Computed values

[DFT-r2SCAN] HgBi2F8 (C2/m): avg. distance from Bi to its 8 NNs = 2.411 Å